Relaxed structures from a DFT study of these cases:
- (cyclopentadienyl)tris(dimethylamido)hafnium adsorbed on a full inhibitor layer of 1,2,4-triazole (bound by triazole + OH* → C2H2N3* + H2O; 4.2 per nm²) on amorphous HfO2 with 6.7 OH per nm²
- the reaction [C2H2N3]* + HfCp(NMe2)3 → NMe2* + [C2H2N3]Hf(C5H5)(NMe2)2* (HfCp(NMe2)3 = (cyclopentadienyl)tris(dimethylamido)hafnium) at a full inhibitor layer of 1,2,4-triazole (bound by triazole + OH* → C2H2N3* + H2O; 4.2 per nm²) on amorphous HfO2 with 6.7 OH per nm²
- the reaction O-H* + HfCp(NMe2)3 → O-Hf(C5H5)(NMe2)2* + HNMe2 (HfCp(NMe2)3 = (cyclopentadienyl)tris(dimethylamido)hafnium) at a full inhibitor layer of 1,2,4-triazole (bound by triazole + OH* → C2H2N3* + H2O; 4.2 per nm²) on amorphous HfO2 with 6.7 OH per nm²
- (cyclopentadienyl)tris(dimethylamido)hafnium adsorbed on a full inhibitor layer of 1,2,4-triazole (bound by triazole + OH* → C2H2N3* + H2O; 4.2 per nm²), less one molecule per cell, on amorphous HfO2 with 6.7 OH per nm²
- the reaction O-H* + HfCp(NMe2)3 → O-Hf(C5H5)(NMe2)2* + HNMe2 (HfCp(NMe2)3 = (cyclopentadienyl)tris(dimethylamido)hafnium) at a full inhibitor layer of 1,2,4-triazole (bound by triazole + OH* → C2H2N3* + H2O; 4.2 per nm²), less one molecule per cell, on amorphous HfO2 with 6.7 OH per nm²
- the reaction [C2H2N3]* + HfCp(NMe2)3 → NMe2* + [C2H2N3]Hf(C5H5)(NMe2)2* (HfCp(NMe2)3 = (cyclopentadienyl)tris(dimethylamido)hafnium) at a full inhibitor layer of 1,2,4-triazole (bound by triazole + OH* → C2H2N3* + H2O; 4.2 per nm²), less one molecule per cell, on amorphous HfO2 with 6.7 OH per nm²

They can include metastable forms and reference structures, such as a clean host or a free molecule. Learned potentials proposed many of the starting structures, and made any amorphous part.

A slab (C21H42Hf29N18O58), relaxed in r2SCAN+rVV10 with the first 49 atoms held:
168
Lattice="11.0452 0 0 -0.3012 10.8186 0 0 0 32.5" pbc="T T F"
H 3.936 6.808 6
O 4.147 7.473 6.655
H 0.503 1.544 7.021
H 2.618 3.776 7.005
O 1.034 0.885 7.479
O 1.971 3.436 7.627
H 6.892 8.544 7.691
O 1.544 9.102 7.869
O 9.528 8.735 8.066
Hf 3.057 7.979 8.209
H 4.377 10.627 8.22
O 2.018 6.307 8.3
O 4.565 9.685 8.312
O 6.901 8.257 8.61
Hf -0.088 9.996 8.559
O 10.165 4.413 8.75
Hf 2.333 1.742 8.914
O 4.261 1.958 8.916
Hf 1.026 4.792 8.981
H 6.879 6.044 8.958
O 9.872 0.572 9.287
O 6.962 5.309 9.578
O 7.571 2.533 9.751
Hf 8.725 8.243 9.782
O 1.72 0.124 9.932
Hf 5.617 9.168 10.042
O 1.548 3.061 10.13
Hf 8.717 4.309 10.109
O 3.958 7.954 10.117
Hf 5.618 2.347 10.356
O 9.403 6.454 10.389
O 10.53 9.066 10.431
O 5.564 0.263 10.567
Hf 8.797 1.012 10.78
O 7.66 9.826 10.836
O 0.983 5.385 10.872
O 5.046 4.194 10.951
O 6.887 7.56 10.973
O 9.74 2.813 11.216
Hf 6.206 5.764 11.69
O 1.466 8.172 11.661
Hf 0.733 10.249 11.7
Hf -0.152 6.857 11.828
Hf 0.517 3.438 11.92
O 7.726 4.499 11.956
O 4.279 2.079 12.061
O 6.846 1.814 12.203
Hf 3.387 7.977 12.179
O 5.192 9.052 12.168
O 10.004 0.171 12.217
O 1.041 1.473 12.329
O 4.169 6.127 12.361
O 10.317 5.043 12.627
O 2.84 10.21 12.563
Hf 5.119 0.292 12.691
Hf 3.986 3.934 12.766
O 9.363 8.102 12.778
Hf 7.343 8.723 12.789
O 2.077 4.066 13.191
Hf 7.572 3.127 13.533
O 6.732 6.888 13.461
O 5.816 4.381 13.585
O 6.644 10.479 13.617
O 0.442 9.891 13.696
Hf 10.798 1.037 13.943
O 0.376 6.893 13.916
O -0.004 3.105 14.078
O 8.878 1.718 14.165
O 2.97 8.184 14.227
H 5.787 4.756 14.524
O 8.325 4.769 14.611
O 4.355 0.294 14.681
O 3.896 2.999 14.671
Hf 10.327 5.082 14.655
Hf 10.11 8.564 14.712
Hf 2.226 10.081 14.733
O 7.908 8.694 14.906
O 1.616 1.162 15.049
O 6.596 2.089 15.059
Hf 1.883 3.198 15.153
Hf 7.923 0.253 15.258
Hf 7.518 6.565 15.296
O 9.594 10.486 15.293
Hf 1.862 6.908 15.403
O 3.576 5.892 15.515
O 1.08 5.022 15.614
O 9.529 6.786 15.667
O 0.871 8.654 15.821
Hf 4.891 1.754 15.998
O 6.161 5.239 15.983
O 6.369 0.144 16.606
N 10.043 3.69 16.563
H 7.954 3.452 16.743
N 0.039 2.798 16.75
C 8.936 3.012 16.826
O 3.287 3.361 16.943
Hf 4.529 5.283 17.038
N 2.608 10.306 17.001
N 9.155 1.718 17.127
C 10.508 1.654 17.096
H 0.026 0.758 17.302
N 6.818 7.446 17.303
H 5.882 10.368 17.343
N 3.692 0.507 17.467
N 1.871 6.668 17.679
H 2.932 3.148 17.82
N 5.584 7.113 17.821
H 8.139 9.028 17.78
H 1.108 9.173 17.948
N 5.748 2.543 18.029
C 7.193 8.536 17.962
C 1.842 9.949 18.034
H -0.167 6.933 18.158
N 2.902 6.104 18.393
N 5.523 3.825 18.479
C 0.808 6.594 18.477
C 3.351 0.685 18.741
C 5.315 8.052 18.733
H 10.119 9.349 18.72
H 6.921 0.982 18.868
C 6.563 1.996 18.941
N 6.288 8.962 18.857
N 2.082 10.669 19.137
H 4.402 8.054 19.307
H 3.809 1.417 19.387
H 9.195 0.573 19.527
H 1.844 3.055 19.513
C 6.233 3.942 19.604
C 2.372 5.766 19.574
N 1.073 6.051 19.671
C 10.27 9.142 19.805
N 6.884 2.827 19.937
H 0.109 8.514 19.899
H 9.404 8.534 20.124
H 0.462 2.193 20.188
H 6.256 4.859 20.176
H 2.958 5.313 20.361
H 2.482 8.273 20.445
C 1.379 2.725 20.468
C 9.457 0.265 20.553
N 10.401 10.341 20.579
H 3.991 3.017 20.78
H 8.314 10.478 20.928
H 1.078 3.644 20.994
H 9.523 1.164 21.165
N 2.262 1.893 21.243
H 4.215 10.154 21.294
C 2.484 8.751 21.412
Hf 1.383 0.066 21.614
C 3.44 2.606 21.647
C 3.382 9.75 21.854
H 4.129 1.96 22.192
H 3.205 3.47 22.293
H 0.708 7.829 22.386
C 1.53 8.529 22.433
N 0.215 0.909 23.078
H 9.76 10.002 23.183
C 2.991 10.136 23.156
H 1.176 2.755 23.324
C 1.847 9.387 23.511
C 10.231 0.119 23.721
H 3.766 0.07 23.768
H 9.272 0.66 23.753
C 0.423 2.137 23.811
H 10.537 2.722 23.88
H 1.301 9.468 24.438
H 0.754 1.95 24.846
H 10.19 10.69 24.763

A slab (C21H42Hf29N18O58), relaxed in r2SCAN+rVV10 with the first 49 atoms held:
168
Lattice="11.0452 0 0 -0.3012 10.8186 0 0 0 32.5" pbc="T T F"
H 3.936 6.808 6
O 4.147 7.473 6.655
H 0.503 1.544 7.021
H 2.618 3.776 7.005
O 1.034 0.885 7.479
O 1.971 3.436 7.627
H 6.892 8.544 7.691
O 1.544 9.102 7.869
O 9.528 8.735 8.066
Hf 3.057 7.979 8.209
H 4.377 10.627 8.22
O 2.018 6.307 8.3
O 4.565 9.685 8.312
O 6.901 8.257 8.61
Hf -0.088 9.996 8.559
O 10.165 4.413 8.75
Hf 2.333 1.742 8.914
O 4.261 1.958 8.916
Hf 1.026 4.792 8.981
H 6.879 6.044 8.958
O 9.872 0.572 9.287
O 6.962 5.309 9.578
O 7.571 2.533 9.751
Hf 8.725 8.243 9.782
O 1.72 0.124 9.932
Hf 5.617 9.168 10.042
O 1.548 3.061 10.13
Hf 8.717 4.309 10.109
O 3.958 7.954 10.117
Hf 5.618 2.347 10.356
O 9.403 6.454 10.389
O 10.53 9.066 10.431
O 5.564 0.263 10.567
Hf 8.797 1.012 10.78
O 7.66 9.826 10.836
O 0.983 5.385 10.872
O 5.046 4.194 10.951
O 6.887 7.56 10.973
O 9.74 2.813 11.216
Hf 6.206 5.764 11.69
O 1.466 8.172 11.661
Hf 0.733 10.249 11.7
Hf -0.152 6.857 11.828
Hf 0.517 3.438 11.92
O 7.726 4.499 11.956
O 4.279 2.079 12.061
O 6.846 1.814 12.203
Hf 3.387 7.977 12.179
O 5.192 9.052 12.168
O 10.002 0.172 12.219
O 1.042 1.473 12.328
O 4.17 6.129 12.36
O 10.316 5.045 12.628
O 2.839 10.212 12.567
Hf 5.111 0.291 12.694
Hf 3.987 3.934 12.766
O 9.361 8.103 12.776
Hf 7.341 8.721 12.79
O 2.077 4.072 13.187
Hf 7.569 3.125 13.534
O 6.732 6.886 13.463
O 5.817 4.382 13.584
O 6.64 10.478 13.616
O 0.443 9.891 13.698
Hf 10.797 1.038 13.942
O 0.374 6.895 13.916
O -0.004 3.107 14.068
O 8.878 1.72 14.173
O 2.974 8.187 14.231
H 5.787 4.752 14.524
O 8.325 4.766 14.614
O 4.354 0.282 14.694
O 3.898 2.986 14.659
Hf 10.326 5.083 14.655
Hf 10.107 8.564 14.708
Hf 2.219 10.082 14.748
O 7.905 8.692 14.906
O 1.617 1.162 15.046
O 6.59 2.086 15.055
Hf 1.886 3.202 15.144
Hf 7.918 0.249 15.254
Hf 7.518 6.558 15.299
O 9.592 10.483 15.292
Hf 1.863 6.909 15.394
O 3.567 5.867 15.493
O 1.077 5.024 15.615
O 9.528 6.787 15.666
O 0.869 8.658 15.825
Hf 4.888 1.748 16.003
O 6.163 5.227 15.986
O 6.38 0.154 16.616
N 10.043 3.685 16.56
N 0.042 2.795 16.712
H 7.959 3.442 16.794
C 8.944 3.004 16.851
O 3.289 3.343 16.923
Hf 4.521 5.271 17.023
N 2.586 10.324 17.036
C 10.524 1.649 17.062
N 9.174 1.708 17.142
H 0.057 0.753 17.22
N 6.825 7.423 17.318
H 5.906 10.387 17.364
N 3.704 0.502 17.497
N 1.887 6.715 17.659
H 2.924 3.138 17.802
N 5.554 7.134 17.771
H 8.165 8.973 17.848
N 5.747 2.559 18.031
C 7.196 8.511 17.982
H 1.069 9.224 18.006
C 1.828 9.98 18.081
H -0.124 7.111 18.167
N 2.89 6.092 18.36
N 5.463 3.82 18.51
C 0.834 6.712 18.472
C 5.262 8.096 18.651
C 3.387 0.682 18.778
N 6.254 8.979 18.816
H 6.935 1.011 18.873
C 6.544 2.011 18.959
H 1.915 3.012 19.226
H 4.313 8.144 19.165
H 10.23 10.535 19.197
N 2.104 10.687 19.184
H 3.859 1.412 19.417
H 0.52 1.966 19.512
C 2.359 5.79 19.549
C 6.121 3.924 19.666
N 1.081 6.155 19.662
C 1.211 2.643 20.013
N 6.795 2.82 19.993
C 10.22 10.272 20.244
H 0.653 3.538 20.327
H 6.092 4.822 20.266
H 2.922 5.294 20.325
H 0.042 8.206 20.295
C 10.665 9.053 20.81
N 1.894 2.003 21.097
H 3.61 3.242 21.052
H 4.718 9.786 21.065
H 9.674 1.287 21.19
C 10.073 0.289 21.296
H 3.571 7.59 21.336
Hf 1.539 0.017 21.68
C 2.797 2.927 21.738
H 4.243 0.398 21.756
N 2.759 9.472 21.841
C 4.05 10.13 21.871
H 1.918 7.56 21.973
H 2.285 3.848 22.066
C 2.883 8.059 22.063
C 10.48 9.132 22.209
C 9.931 10.399 22.508
H 3.261 2.471 22.612
H 4.576 9.967 22.824
H 10.739 8.368 22.927
H 3.298 7.832 23.059
H 0.624 2.32 23.398
H 9.692 10.768 23.492
N 1.824 0.607 23.634
C 1.095 1.73 24.187
H 2.665 9.804 24.314
C 2.096 10.645 24.707
H 1.756 2.4 24.758
H 0.303 1.404 24.883
H 3.07 0.436 25.331
H 1.322 10.243 25.384

A slab (C21H42Hf29N18O58), relaxed in r2SCAN+rVV10 with the first 49 atoms held:
168
Lattice="11.0452 0 0 -0.3012 10.8186 0 0 0 32.5" pbc="T T F"
H 3.936 6.808 6
O 4.147 7.473 6.655
H 0.503 1.544 7.021
H 2.618 3.776 7.005
O 1.034 0.885 7.479
O 1.971 3.436 7.627
H 6.892 8.544 7.691
O 1.544 9.102 7.869
O 9.528 8.735 8.066
Hf 3.057 7.979 8.209
H 4.377 10.627 8.22
O 2.018 6.307 8.3
O 4.565 9.685 8.312
O 6.901 8.257 8.61
Hf -0.088 9.996 8.559
O 10.165 4.413 8.75
Hf 2.333 1.742 8.914
O 4.261 1.958 8.916
Hf 1.026 4.792 8.981
H 6.879 6.044 8.958
O 9.872 0.572 9.287
O 6.962 5.309 9.578
O 7.571 2.533 9.751
Hf 8.725 8.243 9.782
O 1.72 0.124 9.932
Hf 5.617 9.168 10.042
O 1.548 3.061 10.13
Hf 8.717 4.309 10.109
O 3.958 7.954 10.117
Hf 5.618 2.347 10.356
O 9.403 6.454 10.389
O 10.53 9.066 10.431
O 5.564 0.263 10.567
Hf 8.797 1.012 10.78
O 7.66 9.826 10.836
O 0.983 5.385 10.872
O 5.046 4.194 10.951
O 6.887 7.56 10.973
O 9.74 2.813 11.216
Hf 6.206 5.764 11.69
O 1.466 8.172 11.661
Hf 0.733 10.249 11.7
Hf -0.152 6.857 11.828
Hf 0.517 3.438 11.92
O 7.726 4.499 11.956
O 4.279 2.079 12.061
O 6.846 1.814 12.203
Hf 3.387 7.977 12.179
O 5.192 9.052 12.168
O 10.004 0.171 12.216
O 1.042 1.473 12.328
O 4.17 6.127 12.362
O 10.317 5.044 12.628
O 2.841 10.211 12.564
Hf 5.118 0.292 12.691
Hf 3.986 3.934 12.766
O 9.362 8.102 12.779
Hf 7.342 8.72 12.792
O 2.077 4.067 13.19
Hf 7.571 3.127 13.532
O 6.732 6.885 13.465
O 5.817 4.382 13.585
O 6.644 10.477 13.617
O 0.442 9.89 13.698
Hf 10.798 1.037 13.941
O 0.374 6.893 13.918
O -0.004 3.105 14.075
O 8.88 1.721 14.163
O 2.962 8.184 14.227
H 5.785 4.751 14.523
O 8.325 4.768 14.613
O 4.359 0.298 14.681
O 3.898 3.003 14.671
Hf 10.327 5.081 14.655
Hf 10.107 8.565 14.712
Hf 2.227 10.086 14.737
O 7.906 8.69 14.909
O 1.617 1.164 15.044
O 6.597 2.091 15.059
Hf 1.883 3.198 15.151
Hf 7.922 0.257 15.255
Hf 7.519 6.559 15.301
O 9.592 10.486 15.291
Hf 1.852 6.91 15.406
O 3.568 5.893 15.518
O 1.079 5.021 15.613
O 9.529 6.785 15.668
O 0.868 8.657 15.827
Hf 4.892 1.754 16.002
O 6.164 5.226 15.994
O 6.386 0.16 16.616
N 10.046 3.687 16.56
N 0.042 2.796 16.738
C 8.941 3.009 16.829
H 7.958 3.448 16.751
O 3.287 3.342 16.941
Hf 4.525 5.272 17.032
N 2.638 10.309 16.99
N 9.163 1.715 17.128
C 10.516 1.652 17.086
H 0.039 0.756 17.285
N 6.827 7.427 17.321
H 5.894 10.376 17.345
N 3.744 0.482 17.482
N 1.856 6.655 17.689
H 2.944 3.12 17.82
N 5.57 7.121 17.801
H 8.158 8.992 17.827
N 5.749 2.572 18.036
C 7.198 8.518 17.981
H 1.246 9.062 17.954
C 1.985 9.831 18.054
H -0.126 7.079 18.278
N 2.906 6.108 18.38
N 5.46 3.827 18.528
C 0.85 6.709 18.558
C 5.284 8.078 18.689
C 3.525 0.509 18.8
N 6.269 8.972 18.836
H 6.94 1.02 18.855
H 10.234 9.405 18.909
C 6.547 2.017 18.956
H 4.344 8.117 19.218
N 2.325 10.424 19.199
H 1.685 2.79 19.29
H 9.081 0.453 19.39
H 4.032 1.194 19.462
C 2.449 5.903 19.621
C 6.118 3.92 19.686
N 1.175 6.264 19.777
H 0.146 2.166 19.891
N 6.795 2.814 20.001
C 10.28 9.218 20.003
C 1.043 2.713 20.194
H 9.457 8.519 20.233
H 0.173 8.708 20.209
H 6.088 4.813 20.294
H 3.065 5.477 20.399
C 9.185 0.243 20.466
H 0.746 3.739 20.454
H 8.048 10.4 20.744
N 10.169 10.444 20.746
H 3.585 2.946 20.8
H 9.067 1.186 20.999
N 1.732 2.043 21.271
H 2.065 8.561 21.302
C 2.91 2.773 21.66
Hf 0.774 0.423 22.087
H 2.661 3.768 22.064
H 3.624 10.591 22.079
C 1.942 9.143 22.202
H 3.478 2.24 22.422
C 2.762 10.216 22.612
H 0.183 3.421 22.968
H 0.115 8.256 23.113
N 10.468 1.481 23.175
H 9.467 3.337 23.159
C 0.908 8.988 23.156
H 8.416 1.148 23.549
C 10.423 2.893 23.479
H 9.124 10.519 23.596
C 9.403 0.766 23.848
C 2.241 10.726 23.824
C 1.092 9.969 24.16
H 2.935 0.738 24.392
H 10.52 3.083 24.559
H 9.472 0.855 24.943
H 0.464 10.121 25.025

A slab (C10H19Hf28N15O58), relaxed in r2SCAN+rVV10 with the first 49 atoms held:
130
Lattice="11.0452 0 0 -0.3012 10.8186 0 0 0 27.5" pbc="T T F"
H 3.936 6.808 6
O 4.147 7.473 6.655
H 0.503 1.544 7.021
H 2.618 3.776 7.005
O 1.034 0.885 7.479
O 1.971 3.436 7.627
H 6.892 8.544 7.691
O 1.544 9.102 7.869
O 9.528 8.735 8.066
Hf 3.057 7.979 8.209
H 4.377 10.627 8.22
O 2.018 6.307 8.3
O 4.565 9.685 8.312
O 6.901 8.257 8.61
Hf -0.088 9.996 8.559
O 10.165 4.413 8.75
Hf 2.333 1.742 8.914
O 4.261 1.958 8.916
Hf 1.026 4.792 8.981
H 6.879 6.044 8.958
O 9.872 0.572 9.287
O 6.962 5.309 9.578
O 7.571 2.533 9.751
Hf 8.725 8.243 9.782
O 1.72 0.124 9.932
Hf 5.617 9.168 10.042
O 1.548 3.061 10.13
Hf 8.717 4.309 10.109
O 3.958 7.954 10.117
Hf 5.618 2.347 10.356
O 9.403 6.454 10.389
O 10.53 9.066 10.431
O 5.564 0.263 10.567
Hf 8.797 1.012 10.78
O 7.66 9.826 10.836
O 0.983 5.385 10.872
O 5.046 4.194 10.951
O 6.887 7.56 10.973
O 9.74 2.813 11.215
Hf 6.206 5.764 11.69
O 1.466 8.172 11.661
Hf 0.733 10.249 11.7
Hf -0.152 6.857 11.828
Hf 0.517 3.438 11.92
O 7.726 4.499 11.956
O 4.279 2.079 12.061
O 6.846 1.814 12.203
Hf 3.387 7.977 12.179
O 5.192 9.052 12.168
O 9.988 0.166 12.222
O 1.025 1.471 12.326
O 4.167 6.137 12.358
O 10.316 5.048 12.631
O 2.831 10.214 12.568
Hf 5.115 0.296 12.683
Hf 4.031 3.946 12.791
O 9.357 8.104 12.775
Hf 7.339 8.728 12.781
O 2.091 4.048 13.207
Hf 7.499 3.168 13.528
O 6.731 6.893 13.459
O 5.811 4.368 13.582
O 6.64 10.475 13.619
O 0.429 9.892 13.697
Hf 10.77 1.047 13.933
O 0.362 6.901 13.922
O -0.013 3.113 14.075
O 8.859 1.751 14.17
O 2.946 8.186 14.237
O 8.315 4.784 14.633
O 4.351 0.279 14.682
O 3.896 3.007 14.741
Hf 10.319 5.077 14.654
Hf 10.093 8.577 14.702
Hf 2.208 10.094 14.739
H 5.857 4.803 14.949
O 7.902 8.67 14.909
O 1.6 1.165 15.038
O 6.586 2.071 15.084
Hf 1.865 3.198 15.146
Hf 7.909 0.287 15.247
Hf 7.526 6.576 15.275
O 9.571 10.494 15.283
Hf 1.822 6.93 15.407
O 3.536 5.892 15.523
O 1.064 5.031 15.625
O 9.519 6.794 15.668
O 0.843 8.67 15.836
O 6.084 5.169 15.914
Hf 4.883 1.719 16.004
O 6.388 0.128 16.625
N 10.035 3.683 16.564
N 0.035 2.797 16.741
C 8.936 3.003 16.847
H 7.951 3.436 16.77
O 3.194 3.345 17.001
Hf 4.404 5.211 17.043
N 2.593 10.331 17.012
C 10.514 1.653 17.101
N 9.162 1.713 17.159
H 0.041 0.758 17.288
N 6.768 7.326 17.298
H 5.885 10.323 17.331
N 3.746 0.466 17.494
N 1.829 6.702 17.707
N 5.519 7.025 17.799
H 8.114 8.883 17.776
H 2.81 3.105 17.855
N 5.753 2.562 18.017
C 7.158 8.412 17.959
H 1.141 9.166 17.993
C 1.915 9.9 18.084
H -0.135 7.207 18.287
N 2.825 6.043 18.384
N 5.48 3.825 18.494
C 0.81 6.762 18.561
C 5.259 7.976 18.702
C 3.533 0.518 18.813
H 6.984 1.032 18.818
N 6.252 8.863 18.835
C 6.586 2.027 18.919
N 2.287 10.488 19.224
H 4.331 8.015 19.251
H 4.087 1.177 19.463
C 6.179 3.942 19.627
C 2.322 5.782 19.6
N 1.072 6.21 19.751
N 6.869 2.846 19.938
H 6.17 4.848 20.217
H 2.895 5.276 20.364

A slab (C21H42Hf29N18O58), relaxed in r2SCAN+rVV10 with the first 49 atoms held:
168
Lattice="11.0452 0 0 -0.3012 10.8186 0 0 0 32.5" pbc="T T F"
H 3.936 6.808 6
O 4.147 7.473 6.655
H 0.503 1.544 7.021
H 2.618 3.776 7.005
O 1.034 0.885 7.479
O 1.971 3.436 7.627
H 6.892 8.544 7.691
O 1.544 9.102 7.869
O 9.528 8.735 8.066
Hf 3.057 7.979 8.209
H 4.377 10.627 8.22
O 2.018 6.307 8.3
O 4.565 9.685 8.312
O 6.901 8.257 8.61
Hf -0.088 9.996 8.559
O 10.165 4.413 8.75
Hf 2.333 1.742 8.914
O 4.261 1.958 8.916
Hf 1.026 4.792 8.981
H 6.879 6.044 8.958
O 9.872 0.572 9.287
O 6.962 5.309 9.578
O 7.571 2.533 9.751
Hf 8.725 8.243 9.782
O 1.72 0.124 9.932
Hf 5.617 9.168 10.042
O 1.548 3.061 10.13
Hf 8.717 4.309 10.109
O 3.958 7.954 10.117
Hf 5.618 2.347 10.356
O 9.403 6.454 10.389
O 10.53 9.066 10.431
O 5.564 0.263 10.567
Hf 8.797 1.012 10.78
O 7.66 9.826 10.836
O 0.983 5.385 10.872
O 5.046 4.194 10.951
O 6.887 7.56 10.973
O 9.74 2.813 11.216
Hf 6.206 5.764 11.69
O 1.466 8.172 11.661
Hf 0.733 10.249 11.7
Hf -0.152 6.857 11.828
Hf 0.517 3.438 11.92
O 7.726 4.499 11.956
O 4.279 2.079 12.061
O 6.846 1.814 12.203
Hf 3.387 7.977 12.179
O 5.192 9.052 12.168
O 9.992 0.153 12.199
O 1.017 1.472 12.305
O 4.157 6.111 12.344
O 10.316 5.042 12.614
O 2.846 10.193 12.569
Hf 5.12 0.293 12.705
Hf 4.023 3.989 12.676
O 9.35 8.088 12.758
Hf 7.331 8.706 12.786
O 2.17 3.875 13.339
O 6.704 6.856 13.449
Hf 7.454 3.142 13.575
O 6.63 10.457 13.612
O 5.664 4.187 13.671
O 0.433 9.881 13.673
Hf 10.752 1.04 13.907
O 0.365 6.873 13.912
O -0.065 3.11 14.044
O 8.835 1.718 14.143
O 2.964 8.146 14.238
O 8.266 4.778 14.64
Hf 10.289 5.077 14.642
O 4.324 0.363 14.678
Hf 10.116 8.543 14.686
Hf 2.205 10.072 14.733
O 7.888 8.659 14.892
O 1.55 1.137 15.021
O 6.596 1.999 15.104
Hf 7.933 0.225 15.248
H 5.633 4.942 15.205
Hf 1.783 3.151 15.259
Hf 7.494 6.572 15.303
O 9.588 10.462 15.256
Hf 1.853 6.889 15.469
O 1.022 5.009 15.634
O 9.517 6.781 15.661
O 0.849 8.674 15.785
O 3.68 3.059 15.889
O 3.488 5.913 15.926
O 5.976 5.407 16.007
Hf 4.999 1.6 16.181
N 9.997 3.661 16.56
N -0.002 2.771 16.729
H 7.917 3.396 16.725
O 6.17 10.807 16.672
C 8.901 2.963 16.798
C 10.478 1.61 17.035
N 2.562 10.308 17
N 9.132 1.662 17.064
H 0.008 0.713 17.198
N 7.043 7.304 17.442
N 3.796 0.337 17.532
Hf 4.407 5.431 17.546
H 6.163 10.265 17.472
N 1.701 6.871 17.695
H 8.538 8.772 17.706
H 0.918 9.352 17.905
C 7.573 8.386 18.002
C 1.766 9.997 18.03
N 5.898 2.551 18.07
N 5.825 7.133 18.067
N 6.014 3.911 18.241
H 10.696 7.042 18.156
N 2.836 6.993 18.458
C 0.673 7.084 18.51
C 3.51 0.456 18.827
C 6.785 2.019 18.931
O 3.454 4.325 18.863
H 0.398 4.457 18.945
C 5.726 8.143 18.931
N 6.788 8.958 18.925
H 6.938 0.955 19.022
C 6.957 4.082 19.164
N 2.134 10.563 19.181
H 0.876 1.832 19.275
H 4.077 1.1 19.487
H 7.287 5.062 19.497
H 4.855 8.296 19.547
N 7.463 2.927 19.625
C 2.381 7.295 19.68
N 1.046 7.36 19.762
C 0.531 3.951 19.89
C 0.789 2.569 20.056
H 9.568 6.264 20.42
H 3.031 7.471 20.518
Hf 2.866 3.811 20.687
H 5.2 5.609 20.739
H 8.873 8.483 20.752
N 8.674 6.395 20.882
C 0.543 4.549 21.172
C 0.937 2.313 21.437
H 8.643 4.362 21.42
H 0.429 5.604 21.37
H 2.949 0.513 21.45
N 4.071 2.307 21.459
C 8.667 7.716 21.498
H 5.651 3.716 21.65
C 4.721 5.993 21.646
H 4.671 7.092 21.551
H 4.682 0.304 21.692
H 6.142 2.05 21.815
C 3.823 0.956 21.922
H 1.128 1.35 21.881
C 8.518 5.343 21.88
N 3.412 5.414 21.864
H 7.676 7.914 21.914
C 5.331 2.753 22.043
C 0.789 3.532 22.127
H 7.512 5.396 22.303
H 9.403 7.815 22.312
H 5.403 5.797 22.485
H 9.231 5.431 22.715
H 2.657 7.166 22.778
H 3.69 0.92 23.015
C 2.792 6.09 22.983
H 5.259 2.841 23.138
H 0.866 3.662 23.196
H 1.816 5.674 23.216
H 3.415 6.018 23.886
